First-principles data

Formula & Space group & System & Method & Remark & Result \\
\hline
hydroxylated monoclinic HfO$_2$(001) with 7.6 μ-OH per nm², after adsorbing 7.6 HF/nm² & - & periodic surface cell, 1.05 nm² in area & r²SCAN+rVV10 & a rebuilt layer, which a real surface needn't reach; from a provisional projection & average H–O ICOHP of added H bonded to 1 O -9.17 eV; mean H-O bond order (ICOBI) for added H bonded to 1 O 0.74 \\
single Ta atom on freestanding monolayer 1H-MoSe$_2$ with a V_Mo defect & - & at the site where it adsorbs & r²SCAN+rVV10 & this method missed its lab check & distance of the atom from the monolayer mid-plane 0.00 angstrom \\
zinc-blende GaAs & F-43m & Si on As's site next to a vacancy of As, charge +2 & r²SCAN & - & net Bader charge of one gallium atom located 4.8 Å from the centre of the defect 0.61 e; q$_{Bader}$(As) averaged over 4 atoms 5.3 Å from the defect center -0.66 e; q$_{Bader}$(As) averaged over 2 atoms 5.4 Å from the defect center -0.66 e; net Bader charge of one arsenic atom located 6.0 Å from the centre of the defect -0.65 e; net Bader charge of one arsenic atom located 6.1 Å from the centre of the defect -0.66 e \\
nickel phosphide (Ni$_3$P) & I$\bar{4}$, #82 & structure optimized with r2SCAN & r²SCAN + Boltzmann transport with a constant mean free path & this method missed its lab check; the bands' parts of the mean Hall coefficient nearly cancel, so unequal scattering could change even its sign; so anisotropic that a polycrystal's value can lie far from the mean & ordinary R$_H$ at 295 K (H ∥ a, low-field limit, negative if electron-like) -0.817 ×10⁻¹⁰ m³/C; weak-field ordinary Hall constant at 295 K for a c-axis field (positive if hole-like) 5.36 ×10⁻¹⁰ m³/C; ordinary Hall coefficient R$_0$ in the weak-field limit at 295 K, averaged over directions (negative for electron-like carriers) 1.24 ×10⁻¹⁰ m³/C \\
non-crystalline Ga-Zn oxide of metal composition Ga:Zn = 5:1 & - & Ga atom (neighbours O at 1.84, 1.86, 1.86 and 1.87 Å; nearest metal Zn at 2.82 Å; 5.17 Å from the defect) at an O vacancy holding one H (charge 0; as H on metal; the missing O was bonded to 3 Ga; nearest metals Ga at 1.7 Å, Ga at 2.2 Å, Ga at 2.4 Å, Ga at 3.1 Å and Zn at 3.5 Å) & LAK on r²SCAN geometries & a learned potential made the glass; this form is never the stable one in HSE06 & integrated s spin density within the atom's PAW sphere 0.005 electrons; p-projected spin density integrated over the atomic PAW sphere 0.004 electrons; d-orbital spin population in the atom's PAW sphere 0.001 electrons \\
strontium–yttrium neutral-atom pair in isolation & - & for the lowest-energy unrestricted determinant found & scalar-relativistic r²SCAN & - & ⟨S²⟩ at 0.7 Å 3.76; ⟨S²⟩ at 0.8 Å 3.76; ⟨S²⟩ at 0.9 Å 3.76; ⟨S²⟩ at 1 Å 3.76; ⟨S²⟩ at 1.1 Å 0.77; ⟨S²⟩ at 1.2 Å 0.75 \\
hydroxylated α-cristobalite SiO$_2$(101) (4.9 OH/nm², single silanols) & - & etch step (*O)3SiCl + Cl2(g) → (*O)2SiCl2 + *OCl (Cl2 breaking the Si-O back bond), simulation box with 1.63 nm² in-plane area & r²SCAN+rVV10 & this method missed its lab check on barriers; a lower path may exist & activation barrier relative to the adsorbed reactants 2.93 eV; ΔE‡ measured from the separated reactants 2.54 eV; backward activation energy E$_a$,b 0.56 eV; largest energy rise from any state to a later one on the reaction profile (overall barrier) 2.93 eV \\
elementary step CH$_3$CH$_2$OH* + * → CH$_3$CHOH* + H* on Ru(0001) & - & - & harmonic transition-state theory on RPBE//rev-vdW-DF2 & - & log10 k$_f$(200 °C) in s⁻¹ 4.8; log10 k$_f$(300 °C) in s⁻¹ 6.1; log10 k$_f$(400 °C) in s⁻¹ 7.0; log₁₀(k_−1/s⁻¹), reverse step, per site with θ = 1 for each reacting adsorbate, T = 300 °C 6.9; log10 of the reactive sticking probability at 300 °C -10.3 \\
amorphous 2:1:1 indium-gallium-zinc oxide & - & O atom (bonded to 3 In and 1 Zn; 4.00 Å from the defect) at interstitial H (charge +1; as a hydroxyl; nearest metals Zn at 2.4 Å, Ga at 2.5 Å, In at 2.6 Å, In at 2.7 Å and In at 2.7 Å) & r²SCAN & not checked against measurements; a learned potential made the glass; without the cell's charged background, about 0.2 eV higher per unit of positive charge; with the core hole its sign may differ & O 1s binding energy shift in the initial-state approximation, relative to the O mean in the pristine film -0.06 eV; initial-state O 1s core-level binding energy shift relative to the same atom in the defect-free structure 0.03 eV \\
gaseous PtF2 & - & name: platinum difluoride & r²SCAN-D4//ωB97X-D3(BJ) & not checked against measurements & VIE 11.44 eV; adiabatic ionisation potential (AIP) 11.38 eV; electron affinity at the fixed neutral geometry 2.72 eV; adiabatic electron affinity (AEA) 2.91 eV; vertical electron detachment energy of the anion 3.15 eV \\
wz-CoO(0001) with 5.7 bridging OH nm⁻², as a model of the native oxide on cobalt & - & full inhibitor layer of butylphosphonic acid (bound by BuPO3H2 → PC4H10O3* + H*), supercell area 1.40 nm², surface density 2.8 molecules per nm² & r²SCAN+rVV10 & some protons have moved & fractional coverage based on van der Waals radii 0.88; diameter of the largest opening between the molecules 1.6 angstrom; average height of each molecule's highest atom above the surface 6.7 angstrom \\
a-Si$_3$N$_4$ with an areal density of 4.3 per nm² for NH$_2$ and 4.3 per nm² for NH & - & reaction N-H* + TiCl4 → N-TiCl3* + HCl at a full inhibitor layer of acetylacetone (enol) (bound by Hacac + NH2* → C5H7O2* + NH3; 3.4 per nm²), less one molecule per cell,, 1.16 nm² supercell, gas pressure 10 Pa & transition-state theory on optB88-vdW//r²SCAN+rVV10 & not checked against measurements; its edge-sharing tetrahedra may be unusually reactive; one patch of a glass that a learned potential made; the slab has a lower form; with estimated vibrations & log10 of the site-normalised net rate (s⁻¹) at 150 °C, parallel reactions not considered -12.2; log10 of the site-normalised net rate (s⁻¹) at 250 °C, parallel reactions not considered -10.1; log10 of the site-normalised net rate (s⁻¹) at 350 °C, parallel reactions not considered -8.6 \\
H$_2$ on Cl-precovered Rh(111) (4.0 Cl/nm²) & - & slab area 1.01 × 10⁻¹⁴ cm² per cell & rev-vdW-DF2 & - & Bader net charge Q$_{ads}$ 0.04 e; ΔWF on adsorption -0.11 eV; upper end of the adsorbate's harmonic vibrational spectrum 2457 cm-1 \\
Si(100)-(2×1) passivated with one Br per dimer atom (two per dimer) & - & etch step (*Si)2(*SiBr)SiBr + Br2(g) → (*Si)(*SiBr)SiBr2 + *SiBr (Br2 breaking the Si-Si back bond), periodic surface cell, 1.18 nm² in area & rev-vdW-DF2//r²SCAN+rVV10 & not checked against measurements & binding energy of the reactant on the surface before reaction (negative if bound) -0.20 eV; energy change from the separated reactants to the product 0.02 eV \\
the reaction CF3C(O)2CHC(O)CF(O)O* → CF3C(O)2CHC(O)CFO* + O* on Cu(111) & - & - & harmonic transition-state theory on RPBE//rev-vdW-DF2 & - & log10 k$_f$(200 °C) in s⁻¹ 11.3; log10 k$_f$(300 °C) in s⁻¹ 11.6; log10 k$_f$(400 °C) in s⁻¹ 11.8; log₁₀(k_−1/s⁻¹), reverse step, per site with θ = 1 for each reacting adsorbate, T = 300 °C 3.1 \\
Al-substituted polar orthorhombic HfO$_2$ with Al on 6.25% of cation sites, having compensating vacancies on 1.56% and uncompensated vacancies on 1.56% of its O sites & - & zero stress, single Hf$_{30}$Al$_2$O$_{62}$ SQS, lowest-energy unconstrained switching path found, 32 f.u. reversed & HSE06 on r²SCAN+rVV10 geometries & not checked against measurements; the saddle is unconfirmed; a path that begins at a vacancy wasn't tried & ferroelectric switching energy barrier 56.5 meV per formula unit \\
the Si-terminated fluorite CoSi2(111) / 4 atomic planes of hcp Ru(0001) / Si-terminated fluorite CoSi2(111) junction & - & listed from the bottom up, matched at 7:13:7 surface cells, strained by up to 1.3%, each crystal's close-packed rows turned from the last one's by 5° then 5°, the two leads aligned & r²SCAN & an idealized interface & net Bader charge of the lower CoSi$_2$ layer normalised by area 2.4 e/nm²; net Bader charge of the Ru normalized to interface area -4.7 e/nm²; areal net Bader charge of the upper CoSi$_2$ 2.4 e/nm² \\
the aqueous cleavage of the B-O bond of [B(OH)3-OSiH3]⁻ (a cluster model of borosilicate glass) by HF2⁻ & - & 3 further explicit waters, etchant at 1 mol/L, dissociative path & PBE0-D3(BJ)/SMD//B3LYP-D4 & this method missed its lab check; continuum solvation is poor at so high a charge & ΔG of the reactant complex vs. separated reactants (25 °C) 17.0 kJ mol⁻¹; Gibbs energy of the first transition state relative to the separated reactants (B-O breaks and H transfer, 25 °C) 41.2 kJ/mol; Gibbs energy of the reaction intermediate referenced to the infinitely separated reactants (after bond scission, with no group in its place, 25 °C) -4.5 kJ mol⁻¹; G$_{rel}$(TS2) at 25 °C (B–F bond making, isolated reactants = 0) 33.7 kJ mol⁻¹; ΔG(separated reactants → product complex) at 25 °C 4.6 kJ mol⁻¹ \\
cation-deficient wurtzite Al$_{0.75}$Sc$_{0.25}$N with 2.08% of cation sites vacant to compensate O on 6.25% of anion sites & - & (0001)-oriented film at -2% biaxial strain, single Al$_{35}$Sc$_{12}$N$_{45}$O$_3$ special quasirandom structure, monodomain & r²SCAN+rVV10 & not checked against measurements & e$_{33}$ 1.57 C m⁻²; e$_{31}$ -0.75 C m⁻²; e$_{15}$ -0.41 C m⁻²; piezoelectric stress constant e$_{31}$,f of a clamped thin film -1.41 C m⁻² \\
the gas-phase ion-pair formation e⁻ + SiMe2(OiPr) → SiMe(OiPr)⁺ + CH3⁻ + e⁻ & - & - & r²SCAN-D4//ωB97X-D3(BJ) & not checked against measurements & 0 K thermochemical limit for the reaction 9.86 eV \\
amorphous 2:3:1 indium-gallium-zinc oxide & - & O atom (bonded to 3 In and 1 Zn at 2.00 to 2.36 Å), defect-free quenched configuration #1 & LAK on r²SCAN geometries & such values missed their lab check; a learned potential made the glass & nuclear quadrupole coupling constant C_Q of ¹⁷O -1.84 MHz \\
the asymmetric 69° grain boundary (-7 -1 -4)/(-1 -2 3) in θ-CuAl2 & - & - & PBEsol + Landauer transport & the same calculation in r2SCAN missed its lab check on pure metals' clean boundaries; a lower structure may exist & ASR (area-specific resistance) 0.779 fΩ m²; average probability that an electron coming from the ($\bar{7}$ $\bar{1}$ $\bar{4}$) grain is reflected 42.7 %; average probability that an electron coming from the ($\bar{1}$ $\bar{2}$ 3) grain is reflected 45.1 %; Landauer–Büttiker conductance per unit area 0.5642 ×10¹⁵ S/m² \\
bond-breaking step that turns adsorbed Hf(NH$_2$)I into adsorbed Hf(NH)I plus hydrogen adatom on Hf/N-terminated HfN(100) & - & - & rev-vdW-DF2 & this method missed its lab check; the program warned about an electronic state; the barrier may be too low, as DFT didn't follow the whole path & barrier height from the adsorbed reactant to the transition state 0.78 eV \\
hydroxylated α-Al2O3(0001), with 15.3 bridging OH per nm² & - & band of the Al-O stretch of OH bonded to two Al (mixed with the motion of the slab's own bonds; 3 modes per cell) at the reacting site after the step O-H* + HfCl4 → O-HfCl3* + HCl, 1.4 nm² cell & r²SCAN+rVV10 & such values missed their lab check in r2SCAN+rVV10; the product may have lower forms; less sure, as it couples to atoms that were held & harmonic vibrational frequency (intensity-weighted average) 699 cm-1 \\